Crystal & Symmetry & Case & Theory & Remark & Result & observed \\
\hline
Li$_2$RbSbBr$_6$ & R$\bar{3}$, #148 & - & vdW-DF-cx & - & calculated E$_{gap}$ 3.01 eV & - \\
CaYPt$_{2}$ & P4/mmm, no. 123 & +1.5% uniaxial deformation along [001], cell otherwise fixed & PET-OMat-S (machine-learned potential) & - & minimum optical phonon frequency ω$_{min}$ at the Γ point (imaginary modes negative) 65.15 1/cm & - \\
Nb$_{5}$Pd & Cmmm, no. 65 & - & HSE03 & - & D(E) averaged from about 0.2 eV below to about 0.2 eV above E$_{F}$ 0.702 states/eV per atom & - \\
BiCuHfS$_{4}$ & Imma, no. 74 & - & r²SCAN & - & enthalpy of formation -0.98 eV atom⁻¹ & - \\
Sc$_{3}$ZnN & Pm$\bar{3}$m, no. 221 & - & RPA@r2SCAN & - & enthalpy of formation -1.00 eV atom⁻¹ & - \\
SrLiBi & I41md & - & PET-OMat-S (machine-learned potential) & - & K$_{0}$ 28 GPa & - \\
Mg$_{6}$IrCu$_{2}$ & P$\bar{3}$m1, no. 164 & - & PET-OMAD-S (machine-learned potential) & - & minimum optical phonon frequency ω$_{min}$ at the Γ point (imaginary modes negative) 49.60 1/cm & - \\
zinc-blende ZnS & - & strained +1.5% in shear between [110] and [001] & TPSSh & - & calculated minimum direct energy gap 3.028 eV & unstrained ZnS (sphalerite, F-43m): band gap 3.6 eV \\
In$_{2}$GaTe$_{2}$Se & P$\bar{3}$m1, no. 164 & -1.5% isotropic strain within the (11$\bar{2}$0) plane & HSE & - & E$_{strain}$ 0.901 meV/atom; mean in-plane stress (negative in compression) -0.445 GPa & - \\
KNaTiF$_{6}$ & P312, no. 149 & - & GGA-PBEsol & - & cell volume per atom 16.6 Å³ per atom & - \\
YWO$_{4}$ & Cmmm, no. 65 & - & r²SCAN & - & cell volume per atom 13.0 Å³ per atom & - \\
LuCoH6 & R-3m & +1.5% biaxial strain in the (0001) plane & GGA-PBEsol & without LO-TO splitting & highest phonon wavenumber at q = 0 (without LO–TO splitting) 2001 1/cm & - \\
Pt$_{3}$GeSi$_{2}$ & C222, no. 21 & cell parameters taken from Pt$_{3}$PdSi$_{2}$ & LDA (VWN) & - & D(E) averaged from about 0.2 eV below to about 0.2 eV above E$_{F}$ 0.341 states/eV per atom & - \\
Cu$_{6}$SiO$_{8}$ & F$\bar{4}$3m, no. 216 & - & HSE & - & calculated E$_{gap}$ 1.95 eV & - \\
VNi$_{2}$Ga & P4/mmm, no. 123 & - & r2SCAN+rVV10 & - & D(E) averaged from about 0.2 eV below to about 0.2 eV above E$_{F}$ 0.908 states/eV per atom; Fermi velocity averaged over the Fermi surface 3.228 10⁵ m/s & - \\
Mg$_{2}$CdZnO$_{4}$ & I$\bar{4}$2m, no. 121 & +0.8% isotropic strain within the (001) plane & r²SCAN & - & calculated minimum direct energy gap 1.908 eV & - \\
carbon dioxide & Pna2$_{1}$, no. 33 & - & HSE & - & calculated E$_{gap}$ 9.88 eV & - \\
CaMg$_{2}$VO$_{4}$ & Cmmm, no. 65 & - & r2SCAN+SOC & not the ground state & calculated E$_{gap}$ 0.44 eV & - \\
Fe$_{6}$SiGe$_{2}$ & P$\bar{6}$2m, no. 189 & - & GGA-PBEsol & without LO-TO splitting & highest phonon wavenumber at q = 0 (without LO–TO splitting) 424 1/cm & - \\
KSrRhH$_{6}$ & F$\bar{4}$3m, no. 216 & +2% isotropic strain within the (110) plane & r²SCAN & - & cell volume per atom 13.2 Å³ per atom & - \\
GaSn & C2/m, no. 12 & - & HSE & doubtful: it relaxed to a cell whose proportions differ from the given one's by over 8% & D(E) averaged from about 0.2 eV below to about 0.2 eV above E$_{F}$ 0.405 states/eV per atom; Fermi velocity averaged over the Fermi surface 14.62 10⁵ m/s & - \\
ErSc$_{3}$In$_{2}$N$_{6}$ & P3m1, no. 156 & - & PET-OMat-S (machine-learned potential) & without LO-TO splitting & highest phonon wavenumber at q = 0 (without LO–TO splitting) 608 1/cm & - \\
LaY$_{3}$P$_{4}$ & Pm$\bar{3}$m, no. 221 & - & PET-OMAD-S (machine-learned potential) & - & VRH shear modulus G 44.19 GPa; VRH Young's modulus 114.0 GPa; maximum zone-centre vibrational frequency of the computational cell 267.4 1/cm; ΔH$_{mix}$ relative to LaP (Fm$\bar{3}$m) and YP (Fm$\bar{3}$m) 40.17 meV/atom; polycrystalline Poisson's ratio ν (Hill average) 0.289; longitudinal wave velocity of the polycrystalline aggregate 5.636 km s⁻¹ & - \\
Ti$_{2}$Mo$_{2}$S$_{5}$Se$_{3}$ & P3m1, no. 156 & strained +1.12% in shear between [11$\bar{2}$0] and [1$\bar{1}$00] & r2SCAN+D3(BJ) & without LO-TO splitting & highest phonon wavenumber at q = 0 (without LO–TO splitting) 446 1/cm & - \\
RbLiMgCl$_{4}$ & I4mm, no. 107 & - & optB88-vdW & - & calculated minimum direct energy gap 4.574 eV & - \\
V$_{6}$InSb & Pm$\bar{3}$, no. 200 & - & r²SCAN & - & enthalpy of formation -0.08 eV atom⁻¹ & - \\
BaAl$_{2}$Se$_{4}$ & Cccm, no. 66 & - & GGA-PBEsol & - & cell volume per atom 28.0 Å³ per atom & - \\
Cu3Au-type TiIr$_{3}$ & - & +2% isotropic strain within the (001) plane & OFR2 & - & D(E) averaged from about 0.2 eV below to about 0.2 eV above E$_{F}$ 0.691 states/eV per atom; Fermi velocity averaged over the Fermi surface 4.774 10⁵ m/s; E$_{strain}$ 15.71 meV/atom; mean in-plane stress (negative in compression) 8.918 GPa & - \\
1T-hafnium(IV) sulfide & - & under 4 GPa & HSE06+D3 & - & ΔV/V$_{0}$ -10.34 % & - \\
TiMoIr3Co3 & P-4m2 & - & BLYP & - & calculated E$_{gap}$ 0.00 eV & - \\
aluminium trichloride & R$\bar{3}$, no. 148 & under 6 GPa & LDA & without LO-TO splitting & highest phonon wavenumber at q = 0 (without LO–TO splitting) 478 1/cm & - \\
Co2Sn2Ge & P-3m1 & - & rMS-RPBEl & - & cell volume per atom 16.2 Å³ per atom & - \\